Computed values

| Formula | Space group | Method | Remark | ΔH_mix relative to HfRh2Zn (Fm-3m) and NbRh2Zn (Fm-3m) [meV atom⁻¹] |
|---|---|---|---|---|
| HfNb2Rh6Zn3 | Immm, #71 | DFT (PBEsol) | doubtful: the cell and its end members may not have kept one structure | -4.560 |